Simulation summary

O-deficient, Y-doped monoclinic Hf0.5Zr0.5O2 (P21/c), 18.8% of cation sites holding Y and 4.69% of O sites empty for charge neutrality, zero stress, one Hf13Zr13Y6O61 special quasirandom structure (SQS) / DFT (r2SCAN) (remark: not checked against measurements; the polar phase is strongly distorted; a more distorted form of the stress-free polar phase is lower) / energy relative to the polar Pca21 phase: -25.6 meV per formula unit
gas-phase reaction SiH3(NH2) → SiH2(NH2) + H / r2SCAN-D4//PBE0-D3(BJ) / bond dissociation enthalpy at 298 K: 358.5 kJ/mol
Ni6Si2B (space group P-62m), r2SCAN structure / DFT (r2SCAN) / mean Fermi velocity: 4.20 ×10⁵ m/s
orthorhombic Al2Ti (space group Cmmm), hop of a host Al atom into an adjacent Al vacancy, migration between symmetry-equivalent Al sites at Wyckoff position 4j, jump length 2.71 Å, vector (0.5, -0.15, 0) in lattice coordinates, a < b setting / DFT (PBEsol) (remark: not checked against measurements) / energy barrier: 0.59 eV
orthorhombic YPtSi (space group Pnma), structure optimized with r2SCAN, axes chosen so that c > a > b / r2SCAN + Boltzmann transport with a constant mean free path (remark: this method missed its lab check; a component's sign depends on the scattering that is assumed; so anisotropic that a polycrystal's value can lie far from the mean) / ordinary weak-field Hall coefficient at 295 K (negative if electron-like) (field along a): 4.77 ×10⁻¹⁰ m³/C / ordinary weak-field Hall coefficient at 295 K (negative if electron-like) (field along b): -2.00 ×10⁻¹⁰ m³/C / ordinary weak-field Hall coefficient at 295 K (negative if electron-like) (field along c): 3.09 ×10⁻¹⁰ m³/C / ordinary weak-field Hall coefficient at 295 K (negative if electron-like) (averaged over directions): 1.95 ×10⁻¹⁰ m³/C
the gas-phase dissociative electron attachment e⁻ + AlMe(OH)2 → Al(OH)2⁻ + CH3 / r2SCAN-D4//ωB97X-D3(BJ) (remark: not checked against measurements) / thermochemical threshold energy at 0 K: 2.07 eV
the gas-phase dissociation RhOBr2⁻ → RhBr2 + O⁻ / ωB97M-V//ωB97X-D3(BJ) (remark: not checked against measurements; unsure, as CCSD(T) disagrees) / dissociation energy at 0 K: 5.42 eV
α-cristobalite SiO2(101) with single silanols (one OH per surface Si) at 4.9 per nm², reaction O-HfBr3* + H2S → O-HfBr2(SH)* + HBr (co-reactant's ligand exchange; following O-H* + HfBr4 → O-HfBr3* + HBr; the grafted Hf is bonded to one O and one OH of the surface), 1.63 nm² surface cell / r2SCAN+rVV10 (remark: not checked against measurements) / adsorption energy before reaction (negative if bound): -0.52 eV / reaction energy (from the separated reactants to the separated products): 0.68 eV / reaction energy (from the separated reactants to the separated products, at the best site found): 0.60 eV / reaction energy (from the separated reactants to the adsorbed products, before desorption): 0.32 eV / desorption energy of the gaseous product: 0.36 eV
reaction Si2* → 2 Si* on Si-terminated PtSi(011) (axes b < a < c) / optB88-vdW//rev-vdW-DF2 (remark: not checked against measurements) / reaction energy (each species adsorbed separately): 0.31 eV
MoBr4 on the Mo/Si-terminated (110) surface of tetragonal MoSi2 / rev-vdW-DF2 / zero-point energy change on adsorption: 0.02 eV / net Bader charge on the adsorbate: -1.07 e / work function change on adsorption (one adsorbate per 1.25 nm²): 0.35 eV / highest harmonic wavenumber of the adsorbate: 248 cm-1
amorphous mixed oxide of indium, gallium and zinc in the atomic proportions 10:1:1, nearest metal to an H on metal at an O vacancy holding one H (charge +1) / LAK ΔSCF on r2SCAN geometries (remark: not checked against measurements; a learned potential made the glass) / scatter (1σ) of the core-level In 3d binding-energy shift (over 11 sites where that is In): 0.18 eV
vitreous Al2SiO5, reaction Al-O + HF → Al-F + H-O of one molecule with one Al-O bond, single site chosen for low TS energy, bond length: 1.72 Å, attacked Al coordination: 4 O, leaving O coordination: 1 Si + 1 Al, bond angle at that O: 121° / rev-vdW-DF2 on r2SCAN+rVV10 geometries (remark: not checked against measurements; a learned potential made the glass; the search is unsure in glasses with a metal) / energy of the molecule beside the bond before it reacts (relative to the free gas and the empty glass): -0.43 eV
amorphous mixed oxide of indium, gallium and zinc in the atomic proportions 3:1:2, O atom (neighbours Zn at 2.02 Å (which has 4 O), Zn at 2.02 Å (4 O), In at 2.08 Å (5 O), In at 2.10 Å (5 O); 2.67 Å from the defect) at an O vacancy (charge +2; the missing O was bonded to 4 In; nearest metals In at 2.0 Å, In at 2.3 Å, In at 2.4 Å, In at 2.4 Å and Ga at 3.3 Å) / HSE06 ΔSCF on r2SCAN geometries (remark: not checked against measurements; a learned potential made the glass; includes a lasting rearrangement of the glass; without the cell's charged background, about 0.2 eV higher per unit of positive charge) / core-level O 1s binding-energy shift (relative to its element's mean in the defect-free film): 0.89 eV
the gas-phase dissociative electron attachment e⁻ + Ru(MeCp)H → Ru(MeCp)⁻ + H / B2GP-PLYP-D3(BJ)//ωB97X-D3(BJ) (remark: not checked against measurements; a ground state's spin is unsure) / thermochemical threshold energy at 0 K: 2.71 eV
reaction IrH(PF3)4(g) + SiH4(g) → IrSi(s) + 4 PF3(g) + 5/2 H2(g) / ωB97M-V with measured sublimation enthalpies and rev-vdW-DF2's formation energy of the solid (remark: this method missed its lab check) / reaction enthalpy at 298 K: 0.89 eV
RuAl (space group Pm-3m), free-standing 0.78 nm thick (111) film, 9 atomic layers, both faces Al-terminated, with 6.5 O atoms/nm² adsorbed in an ordered layer on the top face / RPBE on rescaled r2SCAN geometries (remark: this method missed its lab check on elements' work functions) / work function (mean of the top and bottom faces): 5.03 eV
short-circuited thin-film capacitor of (001)-oriented P4mm PbTiO3 contacted by the RuO2 planes of two SrRuO3(001) electrodes, thickness 9 cation planes, terminated by PbO, SrRuO3 in the cubic perovskite structure strained to match the ferroelectric, abrupt junctions, single-domain state / RPBE on r2SCAN+rVV10 geometries (remark: not checked against measurements; the film is so thin that its interfaces distort its middle; a band edge may be pinned at the Fermi level) / out-of-plane electric field in the film (negative if it opposes the polarization): -3.6 MV/cm
surface reaction CH2CCHCH(ads) + O(ads) → CH2CCHC(ads) + OH(ads) on Rh(111) / optB88-vdW//rev-vdW-DF2 (remark: not checked against measurements) / reaction energy (each species adsorbed separately): 0.29 eV
isolated neutral Be–Cd atom pair, ΔE = E_pair − ΣE_atom, lowest electronic state identified / scalar-relativistic CCSD(T) (remark: not checked against measurements) / interaction energy (0.125 Å apart): 8806.4 eV / interaction energy (0.15 Å apart): 6400.1 eV / interaction energy (0.2 Å apart): 3797.1 eV / interaction energy (0.25 Å apart): 2433.9 eV / interaction energy (0.3 Å apart): 1609.6 eV / interaction energy (0.35 Å apart): 1098.7 eV
V_O defect in amorphous In-Ga oxide, In/Ga = 1/5, sample #6, 180 atoms / hybrid DFT (HSE06) (remark: a learned potential made the glass; not checked against measurements; corrected for the glass's own relaxation) / long-range migration barrier from the deepest site (charge +2): 1.94 eV
electron-impact ion-pair formation from gas-phase IrH(CO)3 producing IrH(CO)2⁻ and CO⁺ / PBE0-D3(BJ)//ωB97X-D3(BJ) (remark: not checked against measurements) / thermochemical threshold energy at 0 K: 14.39 eV
cubic tungsten (space group Im-3m), H interstitial / DFT (r2SCAN) (remark: not checked against measurements) / formation energy relative to that of H's most stable site: 0.00 eV
polar orthorhombic (Pca21) ZrO2 with N on 3.12% of the anion sites and F on 3.12% of the anion sites, no external stress, supercell composition Zr32O60N2F2 / hybrid DFT (HSE06) (remark: not checked against measurements) / calculated band gap (counting any defect levels): 5.2 eV
cubic Ni2TaGa (space group Fm-3m), geometry optimized at the r²SCAN level / LAK + Boltzmann transport with a constant mean free path (remark: the same calculation in r2SCAN missed its lab check; the lattice has imaginary phonons at 295 K in one or more functionals) / apparent carrier density from the size of the mean Hall coefficient at 295 K: 2.11 ×10²² cm⁻³ / Hall mobility at 295 K per nm of mean free path: 2.37 cm²/(V s)